Calculated properties

## deposition of iridium on Ir(211) by thermal ALD cycles of Ir(CF3COCHCOCF3)(CO)2/H2O, doses: 10 Pa for 2 s then 100 Pa for 10 s, with 5 s purges, hfac: hexafluoroacetylacetonate
a mean-field microkinetic model on r²SCAN+rVV10//rev-vdW-DF2 (worse than guessing on published processes) results
remark: this model missed its lab check; every site acts as a step edge in the model; the precursor already loosens a ligand as it lands; the model has no sink for the precursor's carbon, so any that stays limits growth; self-limited growth, with solid C favoured; not yet steady
net GPC (Ir, 200 °C): 1.7 atoms/nm²